First-principles data

BaHfS3 (barium hafnium sulfide) (P3m1, #156) | PBE | E_f -1.6 eV/atom
Sn2ZrS6 (P-3m1, #164), fixed Sn2PtS6 cell | PBE+D3(BJ) (remark: doubtful) | direction-averaged hole mass m_h (harmonic mean) 0.511 m_e
ordered Cd0.5Zn0.5Se0.5Te0.5 (P3m1, #156) | PBEsol | E_f -0.5 eV/atom
Zr2N2O (I4/mmm) | PBEsol | low-frequency dielectric constant 15